Ba2CaBiO6 [R-3] was studied in DFT-PBEsol (remark: without LO-TO splitting), where its highest optical phonon frequency at Γ equals 620 cm-1.
Substitutional Ge on the Ga site (site 3 of 3) in Ba2MgGa4Al3 [C222] (1 in 12) was studied in DFT-HSE06, where its density of states N(E) averaged over approximately EF ± 0.4 eV equals 0.231 states/eV per atom.
Within r2SCAN+SOC, the (010) surface of Hf3NbCN2 [Imm2] (11.3 Å film) is found to have a work function φ of 3.13 eV.
LiAg3ZrSe4 [P-43m] was studied in SCAN0, where its theoretical VBM–CBM gap equals 3.04 eV.
Substitutional Ga on the Sn site in SnGe5SeTe5 [Pm] (1 in 4) was studied in SevenNet-l3i5 (machine-learned potential), where its substitution energy E_sub equals 0.19 eV.
Substitutional Sn on the In site in In4PAsSb2 [I-42m] (1 in 16) was studied in DFT-PBEsol (remark: doubtful), where its substitution energy E_sub equals 0.31 eV.
Pd3Se8 [R-3] was studied in HSE03, where its density of states N(E) averaged over approximately EF ± 0.4 eV equals 0.477 states/eV per atom.
The (010) surface of In2S3 [Fddd] (5.4 Å film) was studied in HISS, where its CBM depth below vacuum equals 3.69 eV.
Within DFT-HSE06, substitutional Pb on the In site (site 2 of 5) in In5GaP4Sb2 [Cm] (1 in 15) (remark: doubtful: it includes the strain energy of another functional's geometry) is found to have a substitution energy E_sub of 1.61 eV.
Within DFT-HSE06, Mn5PtC2 [Immm] is found to have a density of states N(E) averaged over approximately EF ± 0.4 eV of 0.280 states/eV per atom, a spin polarization ratio near the Fermi energy of 23.94 % and a largest single-site spin moment (m_max) of 3.829 μ_B.
Within SCAN, the (001) surface of Al2Ge2O7 [C2/c] (9.1 Å film) is found to have an ionization potential (IP) of 8.31 eV.
Within DFT-r2SCAN, substitutional Zn on the B site in CuBS2 [I-42d] (1 in 10) is found to have a length of lattice vector a of 5.011 Å, a lattice constant c of 9.232 Å, an average bond length at the dopant site (4 nearest neighbors) of 2.251 Å and a relative change in volume per atom of 3.048 %.
The (001) surface of Co2Cu5 [C2/m] (7.6 Å film) was studied in r2SCAN+rVV10, where its theoretical VBM–CBM gap equals 0.00 eV.
The (100) surface of SrRuZnP [P4/nmm] (11.8 Å film) was studied in DFT-r2SCAN, where its density of states N(E) averaged over approximately EF ± 0.2 eV equals 0.414 states/eV per atom.
A neutral Ga-on-Ni antisite (site 2 of 3) in La2Ni4InGa3 [P-4m2] (30-atom cell, from the pure elements) was studied in DFT-r2SCAN, where its E_form equals -0.11 eV.
Rh2NiGe [Fm-3m] was studied in DFT-PBEsol, where its atomic volume equals 12.8 A^3/atom.